First-principles data

Formula; Space group; Case; Functional; Remark; Result
sphalerite-structure AlN:In (8.33 at.% of cations); -; unstressed, disorder represented by a single Al₄₄In₄N₄₈ quasirandom cell; r2SCAN+rVV10; not checked against measurements; unit-cell dimension a 4.415 angstrom
adsorbate-free β-Ga₂O₃(010); -; reaction Ga* + Hhfac(g) → Ga(hfac)* + H* (on O) at a top Ga atom (originally bonded to 3 O), 1.37 nm² supercell; r2SCAN+rVV10; "not checked against measurements; the surface is metastable, as it has a lower form"; ΔE_rxn for the ligand-uptake step -3.30 eV
TiAl (titanium aluminide); P4/mmm, tetragonal; V_Al–B complex, B coordination: 8 Ti + 4 Al, vacancy E_f included, B ref.: B₂H₆ with H₂ evolved, Al ref.: pure element; RPBE on rescaled r2SCAN geometries; "not checked against measurements; run without spin, though r2SCAN would give the crystal moments"; "energy of solution ΔE_sol (ZPE not included) 1.88 eV; E_sol incl. r2SCAN ZPE 1.48 eV"
gas-phase dissociative ionization e⁻ + Rh(acac)3 → Rh(acac)2 + acac⁺ (rearranged) + 2 e⁻; -; acac: acetylacetonato; PBE0-D3(BJ)//ωB97X-D3(BJ); not checked against measurements; thermodynamic energy threshold E_thr at 0 K 11.22 eV
interstitial hydrogen in low-density amorphous InGaZnO₄ (4.75 g/cm³); -; Δμ = 0 relative to ½H₂, EF = CBM, sample 1 with 168 atoms; hybrid DFT (HSE06); "a learned potential made the glass; the activation energy is too high, to judge by measurements"; sum of the lowest formation energy and the long-range migration barrier, charge +1 0.52 eV
amorphous HfO2 with 6.7 F per nm²; -; etch step *HfF5 + *O + HF(g) + HF(g) → *HfF5-F + *O-H + HF(g) (HF splitting its H-F bond over HfF5 and O, with a second HF as the proton's relay), at a site where one Hf atom starts bonded to F at 1.89, F at 2.06, F at 2.09, F at 2.15, F at 2.16, O at 1.96 Å, 1.19 nm² cell; ωB97M-V//r2SCAN+rVV10; "not checked against measurements; one patch of a glass that a learned potential made; one site of one small amorphous model; the surface is metastable, as it has a lower form"; "total co-adsorption energy of the two molecules in the initial state, negative for binding -1.39 eV; reaction energy at infinite separation of both reactants and products -0.58 eV; energy of reaction at the most favorable site found, from isolated reactants to desorbed products -0.88 eV; E(adsorbed products) − E(separated reactants) -1.42 eV"
Cu (copper); Fm-3m, cubic; freestanding 0.75-nm-diameter nanowire oriented along the [100] direction, 14 atoms per unit cell; DFT (r2SCAN); this method missed its lab check on elements' work functions; work function Φ 4.08 eV
Ir deposition reaction IrH(PF₃)₄ (g) + 1/4 CH₃CH₂I (g) → Ir (s) + 4 PF₃ (g) + 1/2 CH₄ (g) + 1/4 HI (g); -; -; rev-vdW-DF2; this method missed its lab check, putting depositions too far uphill; "reaction energy (electronic) 1.69 eV; reaction free energy at 200 °C with each gas at 1 bar -1.17 eV; reaction free energy at 300 °C with each gas at 1 bar -1.71 eV; reaction free energy at 400 °C with each gas at 1 bar -2.24 eV"
a-InGaZnO (In:Ga:Zn = 3:2:1); -; "In atom (with a share of the trapped electrons; neighbours O at 2.23, 2.23, 2.24 and 2.38 Å; nearest metal In at 2.81 Å; 4.25 Å from the defect) at interstitial H (charge -1; as a hydroxyl; nearest metals Zn at 2.3 Å, Ga at 2.5 Å, In at 2.7 Å, In at 2.7 Å and In at 2.7 Å)"; r2SCAN ΔSCF; "not checked against measurements; a learned potential made the glass; it may ionize in a larger cell; metals trap two of the electrons, and in HSE06 such forms are almost never as stable as charge +1; includes a lasting rearrangement of the glass; without the cell's charged background, about 0.2 eV higher per unit of positive charge"; In 3d core-level shift (CLS) from the mean In binding energy in the pristine film -0.19 eV
SiHMe3 adsorbed on α-quartz SiO2(0001) with 9.7 geminal silanols per nm²; -; adsorbed without dissociation, 0.70/nm²; rev-vdW-DF2//r2SCAN+rVV10; the same calculation in r2SCAN+rVV10 missed its lab check; ΔE_ads (negative means binding) -0.33 eV
NbAs; I41md; free-standing 0.8 nm diameter [110] nanowire, 14 atoms per repeat, as Nb7As7; RPBE on rescaled r2SCAN geometries; partly reconstructed from the ideal cut; N(EF) 0.467 states/(eV atom)
intermetallic NbPd₂; Immm, orthorhombic; -; DFT (r2SCAN); not checked against measurements; area fraction of open FS sheets 100 %